DFT results

Within transition-state theory on rev-vdW-DF2//r2SCAN+rVV10 (no better than guessing on published processes), the initial uptake of RuO4 after the inhibitor isopropanol (100 Pa; a full layer wherever it stays) on bare TiN(100) compared with a-Si₃N₄ terminated by 4.3 NH₂ and 4.3 NH groups per nm² (precursor partial pressure 10 Pa) (remark: this method missed its lab check on sticking probabilities; first steps on ideal surfaces, not a film's selectivity; one patch of a glass that a learned potential made; the limits are for a further step that takes 1 s or no time; the slab has a lower form; this approach missed its lab check on selectivity; uptake on Si3N4 is rough; uptake on TiN(100) is rough) is found to have a lower limit of log10 of the uptake rate on TiN(100) over that on Si3N4 (350 °C) of 7.8 and a upper limit of log10 of the uptake rate on TiN(100) over that on Si3N4 (350 °C) of 10.1.